Simulation summary

The (100) surface of Co3Pd [Imm2] (7.7 Å film) was studied in SevenNet-l3i5 (machine-learned potential), where its surface energy equals 2.13 J/m².